Formula & Symmetry & Case & Theory & Enthalpy of formation [eV per atom] \\
\hline
Ba₂HgBi₂ & #72 & - & GGA-PBE & -0.7 \\
Fe₃Pt & #194 & - & r2SCAN meta-GGA & -0.1 \\
LuMnF₆ & #15 & - & r2SCAN+U & -3.5 \\
LiRhGe & #129 & - & GGA-PBE & -0.6 \\
LiAl3Sb2Te2 & P-4m2 & - & r2SCAN+rVV10 & -0.5 \\
ThZrC₂ & #141 & spin polarisation off & r2SCAN meta-GGA & -0.5 \\
FeAlAs2O8 & Pmmm & - & r2SCAN+U & -1.9 \\
KCr₃S₅ & #12 & - & GGA-PBE & -0.9 \\